First-principles data

Compound & Space group & Case & Functional & Remark & Result & observed \\
\hline
Ag$_5$Y$_4$Mg & P4/mmm, tetragonal & neutral silver self-interstitial (Ag$_\text{i}$), 40-site supercell & rMS-RPBEl & - & electronic density of states near the Fermi level (within about 0.4 eV) 0.630 states/eV per atom & - \\
Co$_3$Fe$_2$Mn & Cmmm, orthorhombic & (0 1 0) facet, d$_{slab}$ = 4.0 Å & HSE06 & doubtful: the cells may be in different spin or electronic states, so their differences needn't come from the stated change & WF 4.6 eV & - \\
ReCs$_3$O$_4$ & I$\bar{4}$2m, tetragonal & - & PBEsol & doubtful & effective mass of electrons 0.91 mₑ & - \\
VTi$_2$O$_6$ & Pnnm, orthorhombic & (1 0 0) facet, d$_{slab}$ = 7.0 Å & HSE12s & doubtful: this k-mesh is coarse for a metal & conduction band minimum below the vacuum level 4.8 eV & - \\
Ni$_2$PtCo & I$\bar{4}$m2, tetragonal & (1 0 0) facet, d$_{slab}$ = 5.4 Å & HSE06 & doubtful: the run may have ended in a false, metastable or unconverged electronic or spin state & magnetic moment 1.2 Bohr magnetons per atom & - \\
Al$_3$Ag$_4$ & P1, triclinic & neutral silver vacancy (V$_\text{Ag}$) (site 3 of 4), 28-atom supercell, Al-rich conditions & LDA & doubtful: it includes the strain energy of another functional's geometry & formation energy E$_f$ 0.9 eV & - \\
CaPdRuGe2 & I-4m2 & neutral Ge interstitial, 25-atom cell & SOGGA & - & electronic density of states near the Fermi level (within about 0.4 eV) 0.467 states/eV per atom & - \\
Ca4Zn3Cu3Al2 & Pm & - & r²SCAN & - & electronic density of states near the Fermi level (within about 0.4 eV) 0.434 states/eV per atom; G$_H$ 35.16 GPa; E$_{Hill}$ 88.64 GPa; Poisson's ratio (Voigt–Reuss–Hill average) 0.261; polycrystalline P-wave velocity 4.968 km/s; transverse sound velocity v$_t$ of the polycrystalline aggregate 2.827 km/s & - \\
CaScZnGa & F-43m & (110) surface, 9.7 Å film & LDA & doubtful: it includes the strain energy of another functional's geometry & surface formation energy 1.3 J/m2 & - \\
Al$_2$MgTe$_4$ & Ama2, orthorhombic & - & PBEsol & - & formation enthalpy -0.5 eV per atom & - \\
chalcopyrite CuBS$_2$ & - & copper-site tin (Sn$_\text{Cu}$), sublattice concentration 1/8 & r²SCAN & - & lattice constant a 5.111 Å; cell length c 8.946 Å; mean distance between the dopant and its 4 nearest neighbours 2.635 Å; lattice volume change on a per-atom basis 3.825 % & - \\
ZrScSi & P$\bar{6}$2m, hexagonal & - & HSE06 & - & electronic density of states near the Fermi level (within about 0.4 eV) 0.767 states/eV per atom & - \\
FrNa2AsS4 & I-42m & (100) surface, 3.6 Å film & PBEsol & - & surface formation energy 0.3 J/m2 & - \\
CrMo$_2$TaN$_2$ & P4mm, tetragonal & tantalum-site lead (Pb$_\text{Ta}$), sublattice concentration 1/4 & PET-OMat-S (machine-learned potential) & - & energy of substitution 6.0 eV & - \\
NaCl-type indium phosphide & - & indium-site aluminum (Al$_\text{In}$), sublattice concentration 1/16 & OFR2 & - & electronic density of states near the Fermi level (within about 0.4 eV) 0.493 states/eV per atom & - \\
NaCl-type lithium iodide & - & (1 1 0) facet, d$_{slab}$ = 8.4 Å & LDA & - & calculated E$_{gap}$ 3.6 eV & bulk LiI (NaCl structure, Fm-3m): band gap 6.1 eV \\
CoY$_3$Te & P2$_1$/m, monoclinic & - & r²SCAN & - & average distance d$_{avg}$ from Co to the 2 nearest atoms 2.350 Å & - \\
ZnZr$_4$Hf & P4/mmm, tetragonal & (1 1 0) facet, d$_{slab}$ = 4.4 Å & PET-OMat-S (machine-learned potential) & - & surface formation energy 1.3 J/m2 & - \\
Pt3SnSeS7 & Cm & neutral F interstitial, 24-atom cell & HLE16 & - & calculated maximum bandgap in the neighbourhood of the Fermi energy 0.653 eV; calculated occupied-unoccupied gap 0.000 eV & - \\
Co$_3$Si & I4/mmm, tetragonal & (1 0 0) facet, d$_{slab}$ = 7.1 Å & PBEsol & - & mean nearest-neighbour distance 2.384 Å; slab thickness between the outermost nuclei 5.319 Å; min. internuclear distance 2.379 Å & - \\
Pt$_3$Rb$_2$S$_4$ & Fmmm, orthorhombic & neutral sulfur self-interstitial (S$_\text{i}$), 36-site supercell & OFR2 & - & calculated maximum bandgap in the neighbourhood of the Fermi energy 1.310 eV; calculated occupied-unoccupied gap 1.310 eV & - \\
Y$_3$As$_2$Bi & P$\bar{3}$m1, trigonal & neutral bismuth vacancy (V$_\text{Bi}$), pure-element reservoirs, 24-atom supercell & PBEsol & - & formation energy E$_f$ 2.3 eV & - \\
PtRh$_4$ & I4/m, tetragonal & (1 0 0) facet, d$_{slab}$ = 9.0 Å & LDA & - & electronic density of states near the Fermi level (within about 0.2 eV) 1.599 states/eV per atom & - \\
AlCrTaC & P$\bar{6}$m2, hexagonal & (11$\bar{2}$0) facet, d$_{slab}$ = 6.0 Å & HSE12s & - & magnetic moment 0.7 Bohr magnetons per atom & - \\